Computed values

PtPdSi2 (platinum palladium silicide) [#26], substitutional copper impurity at the platinum site, site fraction 1/8 by DFT-PBEsol => cell length a 3.521 Å, b lattice parameter 5.988 Å, c lattice constant 5.547 Å, avg. dopant–NN distance (10 neighbors) 2.616 Å, change in average atomic volume -0.596 %
ordered Sn0.5Ge0.5Te [#123] by DFT-PBEsol => cell length a 4.309 Å, c lattice constant 6.098 Å
CaMgF4 [I41md], Au substituting for Ca, 1 in 4 by DFT-r2SCAN => cell length a 6.874 Å, c lattice constant 6.713 Å, avg. dopant–NN distance (6 neighbors) 2.271 Å, change in average atomic volume -0.312 %
Sn2Ge3Si7 [P3m1] by DFT-r2SCAN => cell length a 4.007 Å, c lattice constant 19.78 Å
ZrTiSi2 [Pmn21] by DFT-PBE => cell length a 3.727 Å, b lattice parameter 6.773 Å, c lattice constant 5.183 Å
TiMoS3Se [P3m1], Bi substituting for Ti, 1 in 4 by r2SCAN+D3(BJ) => cell length a 3.316 Å, c lattice constant 12.50 Å, avg. dopant–NN distance (6 neighbors) 2.725 Å, change in average atomic volume 3.702 %
Sc2CS [#156] by DFT-PBE => cell length a 3.801 Å, c lattice constant 6.394 Å, crystallographic density D_x 2.781 g/cm^3, average nearest-neighbor distance ⟨d_NN⟩ 2.210 Å, shortest interatomic distance d_min 2.051 Å
RhIrO4 (rhodium iridium oxide) [#65] by DFT-PBE => cell length a 6.388 Å, b lattice parameter 6.445 Å, c lattice constant 3.152 Å, crystallographic density D_x 9.192 g/cm^3, average nearest-neighbor distance ⟨d_NN⟩ 1.972 Å, shortest interatomic distance d_min 1.952 Å
Ba2ZrTaO6 (barium zirconium tantalum oxide) [#65], substitutional potassium impurity at the barium site, site fraction 1/6 by DFT-r2SCAN => cell length a 5.852 Å, b lattice parameter 5.853 Å, c lattice constant 8.283 Å, avg. dopant–NN distance (12 neighbors) 2.958 Å, change in average atomic volume -0.906 %
HfZrGe2O8 [#82], substitutional silicon impurity at the germanium site (site 2 of 2), site fraction 1/4 by DFT-PBEsol => cell length a 4.828 Å, c lattice constant 10.49 Å, avg. dopant–NN distance (4 neighbors) 1.673 Å, change in average atomic volume -1.449 %
BiPd intermetallic [#194] by DFT-PBEsol => cell length a 4.263 Å, c lattice constant 5.617 Å, crystallographic density D_x 11.85 g/cm^3, average nearest-neighbor distance ⟨d_NN⟩ 2.821 Å, shortest interatomic distance d_min 2.808 Å [observed: a = 4.23, c = 5.69 Å (sobolevskite), density = 11.88 g/cm³ (sobolevskite, X-ray density)]
VSe2 [P-3m1] by PBE+D3(BJ) => cell length a 3.302 Å, c lattice constant 5.972 Å, crystallographic density D_x 6.150 g/cm^3, average nearest-neighbor distance ⟨d_NN⟩ 2.473 Å, avg. interlayer spacing 5.972 Å [observed: a = 3.35, c = 6.12 Å (1T)]
SnPbSSe [#26], substitutional antimony impurity at the lead site, 25% Sb doping by rVV10 => cell length a 4.228 Å, b lattice parameter 4.392 Å, c lattice constant 11.97 Å, avg. dopant–NN distance (6 neighbors) 3.070 Å, change in average atomic volume -0.853 %
InAl2As2P [#156] by DFT-r2SCAN => cell length a 4.070 Å, c lattice constant 9.957 Å
Ti2PtNiSi4 (titanium platinum nickel silicide) [#6], substitutional bismuth impurity at the silicon site (site 2 of 4), 12.5% Bi doping by DFT-PBE => cell length a 5.651 Å, b lattice parameter 3.652 Å, c lattice constant 6.169 Å, avg. dopant–NN distance (9 neighbors) 2.869 Å, change in average atomic volume 6.988 %
RbZn4As3 (rubidium zinc arsenide) [#123], substitutional gallium impurity at the zinc site, 6.25% Ga doping by DFT-r2SCAN => cell length a 4.205 Å, c lattice constant 10.25 Å, avg. dopant–NN distance (4 neighbors) 2.562 Å, change in average atomic volume 1.080 %
fcc copper by DFT-PBEsol => cell length a 3.567 Å, crystallographic density D_x 9.303 g/cm^3, average nearest-neighbor distance ⟨d_NN⟩ 2.522 Å, shortest interatomic distance d_min 2.522 Å [observed: a = 3.615 Å (fcc), density = 8900 kg/m³ (300 K)]
ReFe3 intermetallic [#194], substitutional cadmium impurity at the rhenium site, 25% Cd doping by DFT-PBEsol => cell length a 5.080 Å, c lattice constant 4.058 Å, avg. dopant–NN distance (12 neighbors) 2.576 Å, change in average atomic volume 3.510 %
Ti4MoN5 (titanium molybdenum nitride) [#12] by DFT-PBEsol => cell length a 9.926 Å, b lattice parameter 2.968 Å, c lattice constant 7.352 Å, crystallographic density D_x 6.319 g/cm^3, average nearest-neighbor distance ⟨d_NN⟩ 2.076 Å, angle between the a and c axes of the conventional cell 119.8 degrees
HfZrSe2Te2 [#10], substitutional sulfur impurity at the tellurium site, site fraction 1/8 by r2SCAN+D3(BJ) => cell length a 6.553 Å, b lattice parameter 3.855 Å, c lattice constant 6.662 Å, avg. dopant–NN distance (3 neighbors) 2.541 Å, change in average atomic volume -1.223 %
Y2Ru3Co intermetallic [#166] by DFT-PBEsol => cell length a 5.198 Å, c lattice constant 12.72 Å
W2MoN3 (tungsten molybdenum nitride) [#31], substitutional oxygen impurity at the nitrogen site (next to 3 Mo and 3 W), 16.7% O doping by DFT-PBE => cell length a 2.858 Å, b lattice parameter 8.747 Å, c lattice constant 5.201 Å, avg. dopant–NN distance (6 neighbors) 2.203 Å, change in average atomic volume 4.904 %
Y2ScInN4 (yttrium scandium indium nitride) [#8] by DFT-PBE => cell length a 11.14 Å, b lattice parameter 3.377 Å, c lattice constant 5.839 Å, crystallographic density D_x 6.028 g/cm^3, average nearest-neighbor distance ⟨d_NN⟩ 2.316 Å, angle between the a and c axes of the conventional cell 99.17 degrees
Hf3Nb5N8 [Pmm2], C substituting for N (site 2 of 4), 1 in 16 by DFT-PBEsol => cell length a 3.023 Å, b lattice parameter 10.92 Å, c lattice constant 5.244 Å, avg. dopant–NN distance (6 neighbors) 2.211 Å, change in average atomic volume 0.318 %